Computed values

Ag8SbAsP in C2 by hybrid DFT (HSE06) (remark: doubtful: it includes the strain energy of another functional's geometry) => energy of mixing ΔE_mix (reference states: Ag8SbP2 and Ag8SbAs2, both in space group C2/m) 2.715 meV/atom